Computed values

* gas-phase dissociative ionization e⁻ + HfCl3(NMe2) → HfCl2(NMe2)⁺ + Cl + 2 e⁻: B2GP-PLYP-D3(BJ)//ωB97X-D3(BJ) (remark: not checked against measurements) thermochemical reaction threshold ΔE(0 K) 12.09 eV
* HfO2(-111) (monoclinic phase, bare surface), etch step CF3I(g) → CF3 (on 1 Hf and 1 O) + I (on 2 Hf) (CF3I breaking its C-I bond), 1.31 nm² surface cell: r2SCAN+rVV10 (remark: not checked against measurements) adsorption energy before reaction (negative if bound) -0.75 eV, energy of the product relative to the separated reactants -3.04 eV
* silanol-terminated SiO2(101) in the α-cristobalite structure, αOH = 4.9 OH/nm² (single silanols only), reaction O-AlMe2* → O-Al(CH2)* + CH4 (hydrogen transfer between ligands; following O-H* + AlMe3 → O-AlMe2* + CH4; the grafted Al is bonded to one O and one OH of the surface), 1.63 nm² surface cell: HSE06-D3(BJ)//r2SCAN+rVV10 (remark: not checked against measurements; a lower path may exist; other bonds change too) reverse activation energy from the adsorbed products 4.11 eV
* bare (0001)-oriented ruthenium surface, reacted SiHCl3 (split into Cl2Si (on Ru), H (on Ru) and Cl (on Ru)), 0.99 nm⁻² coverage: r2SCAN on r2SCAN+rVV10 geometries (remark: other products may be lower) work function of the adsorbate-covered surface 5.17 eV
* (0001) surface of β-Si3N4 with 6.0 OH and 6.0 NH groups per square nanometre, reaction O-[C4H12NSi]* + HfCl4 → O-HfCl3* + [C4H12NSi]Cl at a full inhibitor layer of bis(dimethylamino)dimethylsilane (bound by SiMe2(NMe2)2 + H* → SiC4H12N* + C2H7N; 2.0 per nm²), less one molecule per cell,, A = 1.50 nm², P = 10 Pa: transition-state theory on rev-vdW-DF2//r2SCAN+rVV10 (remark: not checked against measurements; the slab has a lower form; with estimated vibrations) log₁₀ of the net reaction rate per surface site (s⁻¹) at 150 °C, side reactions ignored -29.8, log₁₀ of the net reaction rate per surface site (s⁻¹) at 250 °C, side reactions ignored -22.1, log₁₀ of the net reaction rate per surface site (s⁻¹) at 350 °C, side reactions ignored -18.5
* Ge-doped 4H-SiC (P6₃mc, 0.781% of Si sites substituted, 3.8×10²⁰ cm⁻³), neutral impurity under periodic boundary conditions, hexagonal-layer site surrounded by 4 C, site-symmetry group 3m, cell held at the undoped r2SCAN lattice, without spin-orbit coupling: DFT-r2SCAN (remark: the same calculation in HSE06 missed its lab check; another form is close in energy, and other methods may prefer it) calculated doped-minus-undoped band gap difference using the host-like band edges 0.003 eV
* SiMe3Cl adsorbed on bare RuO2(110), coverage 0.85 per nm², intact: r2SCAN+rVV10 (remark: the slab's magnetism is unchecked; the slab's magnetism is probably much exaggerated; at best metastable, as a reacted form is lower in r2SCAN+rVV10) surface deformation energy 0.09 eV, distortion energy of the adsorbate, E_dist,ads 0.11 eV, ΔE_int of the deformed adsorbate and slab -1.64 eV, change in nonlocal dispersion energy on adsorption -0.52 eV
* the reaction Mo(PF2)(PF3)2* → Mo(PF3)2* + PF2* on Mo(110): harmonic transition-state theory on r2SCAN+rVV10//rev-vdW-DF2 (remark: the same calculation in rev-vdW-DF2 missed its lab check on barriers) 200 °C forward rate constant, log10(k/s⁻¹) 7.4, 300 °C forward rate constant, log10(k/s⁻¹) 8.3, 400 °C forward rate constant, log10(k/s⁻¹) 9.0, log10 of the reverse rate constant in s⁻¹ at 300 °C, per site at unit coverages -2.8
* N DB (two Si backbonds) + H near the Si3N4/Si(001) interface, 0.4 angstroms inside the Si3N4 (amorphous) from interface 1: HISS (remark: one site in one model; the defect moves or rebonds away from this site; a lower structure may be missing; not checked against measurements) hydrogen binding energy (positive when bound, relative to the free atom) for a charge-conserving reaction at q = 0 3.32 eV, binding energy relative to an isolated H atom with the Fermi level at the Si valence band maximum (positive = bound) 2.86 eV, binding energy relative to an isolated H atom with the Fermi level at Si midgap (positive = bound) 3.32 eV, binding energy relative to an isolated H atom with the Fermi level at the Si conduction band minimum (positive = bound) 2.77 eV
* Co(0001) with no preadsorbed species, band of the rock of CH3 bonded to C (mixed with the C-C stretch of CH3 bonded to C; one mode per cell) at the reacting site after the step EtSH → SEt* + H* (EtSH dissociates at a bond to H), cell area 0.8 nm²: r2SCAN+rVV10 (remark: such values missed their lab check in r2SCAN+rVV10; the product may have lower forms) harmonic vibrational frequency 965 cm-1, harmonic freq. (deuterated, H → D) 747 cm-1
* InN (space group P63mc, no. 186), substitutional Ge solute on the N site at the (0001) deformation fault (I2), defect charge of -1: HSE06 on r2SCAN geometries (remark: not checked against measurements) dopant segregation energy at the site closest to the fault plane, taken from the side of the polar fault with the lower dopant energy, negative values meaning segregation is favored -0.105 eV
* H–Si(110) (every top-layer Si singly H-terminated), SiH4 adsorbed, 1.25 nm² supercell: transition-state theory on r2SCAN+rVV10 (remark: not checked against measurements) log10 of the molecular desorption rate constant in s⁻¹ at 450 °C 13.1
* gas-phase reaction Ti(iBu)Cl3 → TiCl3 + iBu: a collision-limit estimate on ωB97M(2)//PBE0-D3(BJ) (remark: not checked against measurements) log10 of the upper limit to the high-pressure-limit rate constant (s⁻¹) at 200 °C -4.3, log10 of the upper limit to the high-pressure-limit rate constant (s⁻¹) at 300 °C 0.0, log10 of the upper limit to the high-pressure-limit rate constant (s⁻¹) at 400 °C 2.9
* MgO (space group Fm-3m), C on O's site, charge -2, Oh symmetry, atom: the defect's C, with 6 Mg as neighbours: DFT-r2SCAN Einstein wavenumber ν̃_E in the stiffest direction with the remaining atoms held fixed 724 cm-1, second-highest vibrational wavenumber from the single-atom partial Hessian (all other atoms frozen) 723 cm-1, ν̃_E (softest axis, all other atoms fixed) 723 cm-1
* thermal ALD of WSi2 on the Si-terminated (112) face of WSi2 in its tetragonal structure (W(CO)6 pulse, then SiHCl3 pulse, then H2 pulse), doses: 10 Pa for 2 s then 100 Pa for 10 s then 100 Pa for 10 s, with 5 s purges: a mean-field microkinetic model on rev-vdW-DF2 (worse than guessing on published processes) (remark: this model missed its lab check; growth from the precursor alone may be false; the model has no sink for the precursor's carbon, so any that stays limits growth; unlimited, CVD-like growth from an endless supply of gas, off the film's composition) net per-cycle Si growth at 400 °C 0.17 atoms/nm², net per-cycle W growth at 400 °C 28 atoms/nm²
* amorphous InGaZnO4 of low density (5.24 g/cm³), Zn atom (bonded to 4 O; 3.50 Å from the defect) at interstitial H (charge +1; as a hydroxyl; nearest metals Zn at 2.5 Å, Zn at 2.6 Å, Zn at 2.6 Å, In at 2.7 Å and In at 3.2 Å): DFT-r2SCAN (remark: such values missed their lab check; a learned potential made the glass; includes a lasting rearrangement of the glass) zinc-67 quadrupolar coupling C_Q 20.2 MHz, electric field gradient asymmetry parameter 0.58
* solid Zr(C13H14)(OMe)(Me) (C13H14 has SMILES CC(C)(c1ccc[cH-]1)c1ccc[cH-]1), molecular crystal, sp. gr. P21/c, Z(primitive) = 4: rev-vdW-DF2 ρ 1.524 g/cm^3, lattice constant along the unique axis 14.198 Å
* amorphous InGaZnO_x (In/Ga/Zn molar ratio 3/1/2), O atom (bonded to 1 In, 1 Ga and 1 Zn at 1.82 to 2.08 Å), undefected host, quenched structure no. 5: r2SCAN with semicore states (remark: such values missed their lab check; a learned potential made the glass) ¹⁷O quadrupole coupling constant (C_Q) 5.61 MHz
* gas-phase dissociative ionization e⁻ + RhCp → Rh + Cp⁺ + 2 e⁻: ωB97M-V//ωB97X-D3(BJ) (remark: not checked against measurements; a ground state's spin is unsure; an atom's spin-orbit lowering may be too small) thermochemical reaction threshold ΔE(0 K) 11.61 eV
* clean α-Al2O3(0001), surface Al atom (bonded to 3 O, and to N of the adsorbate; 0.3 Å above the adsorbate-free surface's top heavy atom) beside intact adsorbed SiH2(NEt2)2, 0.73 nm⁻² coverage: r2SCAN on r2SCAN+rVV10 geometries (remark: partly dissociated, with a bond stretched by over 18%) ground-state QTAIM charge of Al 2.46 e, Bader charge on Al in the core-hole state, including the charge of the hole 2.93 e
* PdSi (space group Pnma, no. 62), off-center N_Si: DFT-r2SCAN defect relaxation volume (192-site supercell) 0.4 Å³, shortest defect–Si distance 1.74 Å, N defect-atom offset from the site center, Δr 1.06 Å, net atomic charge of the N defect atom from Bader analysis -1.93 e
* NiCl2 + SiH3 → NiCl + SiH3Cl (abstraction, gas phase): CCSD(T)//ωB97X-D3(BJ) (remark: the same calculation in ωB97M-V missed its lab check on transition metals' reaction enthalpies) ΔHr(T = 298 K) -90.7 kJ mol⁻¹
* amorphous In-Ga-Zn oxide (In:Ga:Zn = 3:1:1), O atom (bonded to 1 In, 1 Ga and 1 Zn at 1.88 to 2.06 Å), defect-free, quenched sample 1: r2SCAN with semicore states (remark: such values missed their lab check; a learned potential made the glass) ¹⁷O quadrupole coupling constant (C_Q) 3.01 MHz
* H-covered Si0.5Ge0.5(100) surface (2×1, 1 H on each dimer atom), etch step (*Ge)2(*GeH)SiH + H(g) → (*Ge)(*GeH)SiH2 + *Ge• (H• breaking the Si-Ge back bond, from the Si side), at a site with one Si that starts bonded to H at 1.49, Ge at 2.38, Ge at 2.39 and Ge at 2.45 Å, whose 2.39 Å bond breaks, 1.22 nm² cell: HSE06-D3(BJ)//r2SCAN+rVV10 (remark: not checked against measurements; one random arrangement of the alloy) energy change on forming the product from the separated reactants -1.12 eV
* CaSi (space group Cmcm, no. 63), Ca_Si-V_Si pair: DFT-PBEsol (remark: the same calculation in r2SCAN missed its lab check on diffusion in compounds) effective defect formation energy in the stoichiometric compound at 300 °C 3.87 eV
* cleavage of the Ga–N bond by H3PO4 in water for the Ga(OH)2(H2O)-NH2 cluster model of GaN, 3 added explicit waters, c(etchant) = 1 mol/L, via initial addition of the new group to the metal: LC-ωPBE-D3(BJ)/SMD//B3LYP-D4 (remark: this method missed its lab check; the change with temperature is unreliable; the metal has fewer neighbors than in many solids, so may react far more easily than its film; the metal may hold too few waters; ωB97M-V's barriers on metals are below measured ones) log10 of the Eyring rate constant per bond (s⁻¹) at 80 °C and 1 M etchant 4.5, log10 of the Eyring rate constant per bond (s⁻¹) at 160 °C and 1 M etchant 5.6
* the aqueous cleavage of the Ge-H bond of Ge(GeH3)(OH)2-H (a cluster model of germanium) by HF2⁻, 3 further explicit waters, etchant at 1 mol/L, an alternative to the lowest path found, direct path with no adduct: ωB97M-V/SMD//B3LYP-D4 (remark: this method missed its lab check; ωB97M-V's barriers for Ge and SiGe are far above those from measured etch rates) ΔG‡(25 °C, largest rise from reactants or any earlier minimum) 116.5 kJ mol⁻¹
* gas-phase conversion of SiH2Cl2 to SiH2ClNHN(CH3)2 via protonolysis by (CH3)2NNH2 with release of HCl: PW6B95-D3(BJ)//ωB97X-D3(BJ) (remark: the same calculation in ωB97M-V missed its lab check on activation energies) activation enthalpy at 298 K relative to the separated reactants on the singlet surface 34.4 kJ mol⁻¹
* polar Pca2₁ Hf0.5Zr0.5O2 containing Sr on 6.25% of cation sites together with compensating O-site vacancies on 3.12% of O sites, (111) thin film under -2% biaxial strain, one quasirandom Hf15Zr15Sr2O62 supercell: r2SCAN+rVV10 (remark: not checked against measurements) calculated band gap (counting any defect levels) 4.23 eV
* gaseous RhMeF⁺, triplet, cation of: fluoro(methyl)rhodium: B2GP-PLYP-D3(BJ)//ωB97X-D3(BJ) (remark: the singlet is spin-contaminated, so the true gap may differ much) singlet energy relative to the triplet (without ZPE) 0.12 eV
* SiF3CH3 adsorbed on Si-terminated hexagonal MoSi2(10-11): optB88-vdW//rev-vdW-DF2 (remark: the same calculation in rev-vdW-DF2 missed its lab check) ΔE_ads (negative for stable adsorption) -0.40 eV, formation energy referenced to gas-phase CH4, SiH4, HF and H2 -4.43 eV
* transformation of surface-bound Mo(NH)F6 into surface-bound Mo(HF)NF5 on the Mo/N-terminated (001) facet of β-phase Mo2N: rev-vdW-DF2 (remark: this method missed its lab check; a reactant or product has no intact minimum; further bonds break past the saddle) activation barrier relative to the adsorbed reactant 0.81 eV